First-principles data

HSE06 gives SnTa2MoSe3S3 [P-1] a calculated direct gap Eg^dir of 1.20 eV. HSE06 predicts that Sb2TeO8 [P21/c] has a calculated direct gap Eg^dir of 2.45 eV, a calculated E_gap with SO coupling of 2.44 eV, a D_calc of 6.58 g/cc and a decomposition energy (negative if stable) of 5 meV/atom. r2SCANh gives InGa2N3 [Cmc21] a calculated direct gap Eg^dir of 2.10 eV, a calculated E_gap with SO coupling of 2.09 eV, a D_calc of 6.56 g/cc and a decomposition energy (negative if stable) of 12 meV/atom. HSE06 predicts that BiSbTe4 [Cm] has a calculated direct gap Eg^dir of 0.63 eV. HSE06 gives Cu2SiTe3 [Pnma] a calculated direct gap Eg^dir of 1.20 eV. HSE06 gives V2WO8 (vanadium tungsten oxide) [Cm] a calculated direct gap Eg^dir of 2.94 eV. HSE06+D3 predicts that Hg2BeTe3 (mercury beryllium telluride) [Cmc21] has a calculated direct gap Eg^dir of 1.38 eV, a D_calc of 7.68 g/cc and a decomposition energy (negative if stable) of 11 meV/atom. HSE06 gives barium metasilicate [P63/mmc] a calculated direct gap Eg^dir of 6.98 eV.